Calculated properties

We ran r²SCAN on Li2BaSiS4 (space group No. 121) and found that its formation enthalpy is -1.60 eV atom⁻¹.
We ran r²SCAN on the palladium sulfide Pd3S8 (space group No. 148) and found that its G-modulus is 21 GPa and its Young's modulus (Y) is 58 GPa.
When Al2TeSe2 (space group No. 109) is calculated with r²SCAN, the B0 is 27 GPa.
When CoIn4 intermetallic (space group No. 229) is calculated with r²SCAN, the net magnetic moment μ is 0.25 μB/atom.
When the (221) surface of Cu3Au-type Mn3Sb is calculated with r²SCAN, the surface energy is 1.05 J/m^2.
We ran r2SCAN+DMFT at 600 K with a fixed double counting on MnCo8 intermetallic (space group No. 139) and found that its spectral weight on magnetic ions normalised to the total at the poorer edge of the DMFT energy gap, assigned 0 if there is no gap or a broad band sets it is 0.00 %.
When Fe3Pt2 (space group I4/mmm) is calculated with PBEsol+DMFT at 600 K with a fixed double counting, the spectral weight on magnetic ions normalised to the total at the poorer edge of the DMFT energy gap, assigned 0 if there is no gap or a broad band sets it is 0.00 %.
When zinc-blende CdS (space group No. 216) is calculated with diffusion Monte Carlo on cohesion (with LDA's fixed nodes), the DMC atomization energy per atom is 2.79 eV atom⁻¹. Measurements on CdS (P63mc) find a cohesive energy of 538 kJ/mol, or 2.79 eV per atom (heats of formation).